crystal	system	method	remark	result
CH3CH(CH3)OH adsorbed on Pt(111)	-	r2SCAN+rVV10//rev-vdW-DF2	the same calculation in rev-vdW-DF2 missed its lab check	surface binding energy of the adsorbate, Eb (negative if bound) -0.95 eV; ΔEf (vs. CH4(g), H2O(g), H2(g)) 1.42 eV
RuCp2 adsorbed on Al/Ru-terminated RuAl(110)	-	r2SCAN+rVV10//rev-vdW-DF2	the same calculation in rev-vdW-DF2 missed its lab check; the slab's lower magnetic state isn't used	surface binding energy of the adsorbate, Eb (negative if bound) -1.01 eV; formation energy with Ru(s), CH4(g) and H2(g) as reference states 12.33 eV
SiH3CH3 adsorbed on Si-terminated C54-TiSi2(111) precovered with 5.9 I per nm²	1.36 nm² cell	r2SCAN+rVV10//rev-vdW-DF2	the same calculation in rev-vdW-DF2 missed its lab check on clean surfaces; the layer has a lower arrangement that the search missed	surface binding energy of the adsorbate, Eb (negative if bound) -0.29 eV
AlI3 adsorbed on the I-precovered Al-terminated θ-CuAl2(001) surface (6.8 I atoms/nm²)	surface cell area 1.46 nm²	rev-vdW-DF2	this method missed its lab check on clean surfaces; the surface itself rearranges	surface binding energy of the adsorbate, Eb (negative if bound) -0.52 eV
Si2Cl6 adsorbed on Co/Si-terminated CoSi(100) precovered with 2.6 Me-amd per nm²	1.56 nm² cell, Me-amd: N,N'-dimethylacetamidinate	r2SCAN+rVV10//rev-vdW-DF2	the same calculation in rev-vdW-DF2 missed its lab check on clean surfaces; the slab's lower magnetic state isn't used	surface binding energy of the adsorbate, Eb (negative if bound) -1.48 eV
MoO2Cl2 on Si-precovered Mo(321) (5.4 Si/nm²)	surface cell area 1.11 nm²	rev-vdW-DF2	this method missed its lab check on clean surfaces; it may split as it lands	surface binding energy of the adsorbate, Eb (negative if bound) -3.89 eV
NbCl5 adsorbed on Si-terminated NbSi2(10-12) precovered with 16.9 Nb per nm²	1.53 nm² cell	optB88-vdW//rev-vdW-DF2	the same calculation in rev-vdW-DF2 missed its lab check on clean surfaces; the surface itself rearranges; the layer rearranges into a lower form than its reference; an adsorbed state may be short-lived; it may split as it lands; the layer is metastable	surface binding energy of the adsorbate, Eb (negative if bound) -6.81 eV
CH3OH adsorbed on Ru(0001) precovered with 3.1 Me-amd per nm²	1.59 nm² cell, Me-amd: N,N'-dimethylacetamidinate	optB88-vdW//rev-vdW-DF2	the same calculation in rev-vdW-DF2 missed its lab check on clean surfaces	surface binding energy of the adsorbate, Eb (negative if bound) -0.38 eV
Rh(acac)(cod) adsorbed on Rh(111) precovered with 11.4 Al per nm²	1.57 nm² cell, acac: acetylacetonate, cod: 1,5-cyclooctadiene	rev-vdW-DF2	this method missed its lab check on clean surfaces; a bond is so stretched that an adsorbate may be little more than its pieces; the layer has a lower arrangement that the search missed; the search may have missed a lower arrangement of the layer	surface binding energy of the adsorbate, Eb (negative if bound) -4.15 eV
AlEt3 adsorbed on bare AlN(10-10)	molecular adsorbate, areal density 1.08 nm⁻²	ωB97M-V//r2SCAN+rVV10	not checked against measurements; partly dissociated, with a bond stretched by over 18%; counts from the monomer, though the vapour can be largely dimers; at best metastable, as a reacted form is lower in r2SCAN+rVV10	adsorption energy, negative when adsorption is favourable -3.67 eV
Ta(NtBu)(NEt2)3 adsorbed on bare wurtzite ZnO(10-10)	molecular adsorbate, areal density 0.54 nm⁻²	HSE06-D3//r2SCAN+rVV10	not checked against measurements	adsorption energy, negative when adsorption is favourable -3.17 eV
pyridine adsorbed on fluorinated α-Al2O3(1-102), with 8.2 terminal F and 8.2 bridging F per nm²	molecular adsorbate, areal density 0.82 nm⁻²	ωB97M-V//r2SCAN+rVV10	not checked against measurements; the surface is metastable, as it has a lower form; a bond of the surface opens	adsorption energy, negative when adsorption is favourable -2.63 eV